Computed values

According to r²SCAN, Ag2ZnSiS4 in Pmn21 has a principal EFG component Vzz at the Si site of 0.43 ×10²¹ V/m² and an asymmetry parameter η of the Si EFG tensor of 0.90.